First-principles data

PBEsol gives a Sb substitutional on S (Sb_S) (next to 3 Nb) in a sheet of Nb2NiS4Se2 (on 1 of 12 sublattice sites) a substitutional energy of 1.68 eV.
PBEsol predicts that the (100) surface plane of tetragonal GaAu2BaGe [P4/nmm, No. 129] (6.9 Å thick layer) has a computed electronic band gap of 0.00 eV.
HSE12 predicts that tetragonal Cd12Be3As2Se13 [I-4, No. 82] (well-separated dopants) has a computed max. energy gap near E_F of 1.201 eV, a computed gap between the highest occupied and lowest unoccupied levels of 0.421 eV, a total magnetization of the cell of 2 Bohr magnetons and a largest atomic spin magnetic moment of 0.365 Bohr magnetons.
N12 gives a (100) surface slab of SnAg3 (~9 Å thick ({11-20} of the parent hexagonal lattice), outermost Ag replaced by Au) a WF of 4.28 eV.
PBEsol predicts that a Pb substitutional on Sn (Pb_Sn) in tetragonal SnPd5Se [P4/mmm, No. 123] (on 1 of 4 sublattice sites) has a near-Fermi-level density of states (DOS, window half-width ≈ 0.4 eV) of 0.572 states/eV per atom.
r2SCAN predicts that a Bi substitutional on Rh (Bi_Rh) in CsCl-type InRh [Pm-3m, No. 221] (on 1 of 16 sublattice sites) has a substitutional energy of 4.12 eV.
SG4 gives tetragonal Sn2Pb3SSe4 [I4/mmm, No. 139] a computed gap between the highest occupied and lowest unoccupied levels of 0.000 eV.
r2SCAN+rVV10 gives the (11-20) surface plane of trigonal FeNaO6I [P312, No. 149] (7.5 Å thick layer) a largest atomic spin magnetic moment of 4.017 Bohr magnetons.